{"compound": "otherwise hydrogen-covered 4H-SiC(0001)", "system": "reaction NH3(g) → NH2* + H* (dissociative adsorption) at two neighbouring top atoms (bare Si and bare Si), 0.98 nm² cell", "method": "r2SCAN+rVV10", "zero-point energy correction to the activation energy from the adsorbed state [eV]": -0.13}
{"compound": "otherwise H-covered Si(001)-2×1", "system": "reaction F* + H* → HF(g) (recombinative desorption) at neighbouring atoms of two dimers in one row (Ge-F and Ge-H), 2.36 nm² cell", "method": "r2SCAN+rVV10", "ZPE correction to the barrier [eV]": -0.09}